First-principles data

DFT (r2SCAN) gives the fluorine–oxygen-vacancy complex in the vicinity of the Si(001)–Si4O5N2 interface (0.3 Å deep in a-Si4O5N2, measured from interface 1) (remark: one site in one model; not checked against measurements) a binding energy (positive if bound) relative to interstitial F 4.7 Å into the amorphous Si4O5N2 (Fermi level at mid-gap of Si) of 0.75 eV and a binding energy (positive if bound) relative to interstitial F 4.7 Å into the amorphous Si4O5N2 (Fermi level at the CBM of Si) of 0.49 eV.